Computed values

SOGGA11 gives orthorhombic Mg₄BiSbP₂O₁₂ [Amm2, orthorhombic] a formation energy of -1.99 eV/atom.